First-principles data

compound	space group	method	lattice parameter along the a axis [Å]	lattice constant c [Å]	ρ_calc [g/cc]	mean nearest-neighbour distance [Å]
rhombohedral BaBi2Te4	R-3m, No. 166	r²SCAN+rVV10	4.538	43.73	6.807	3.195